Calculated properties

PBEsol+D3(BJ) predicts that CaBeSbH in P3m1 has a hole effective mass mh* harmonically averaged over directions of 1.366 m₀. DFT-LDA gives ordered Sn0.6Ge0.4 in Cm ([100]–[010] shear strain: +1.2%) a D(E) averaged from about 0.2 eV below to about 0.2 eV above EF of 0.427 states/eV per atom.